First-principles data

With DFT (r2SCAN), we obtain for a rhombohedral AlGa2Rh4Y(10-11) slab (R-3m) (top layer Rh, then Al) a work function φ of 4.08 eV.

Calculations on an orthorhombic RhBi3O7(110) slab (C222_1) (top layer half a plane of O, then 2 O and 2 Bi) with DFT (r2SCAN) yield a work function φ of 5.37 eV.

Calculations on the (010) surface of Ti3VN4 (Cmmm) (ending in Ti2N2 over TiVN2) with DFT (r2SCAN) yield a work function φ of 2.83 eV.

With DFT (r2SCAN), we obtain for a cubic In3Ho(110) slab (Pm-3m) (top layer HoIn, then 2 In) a work function φ of 3.54 eV.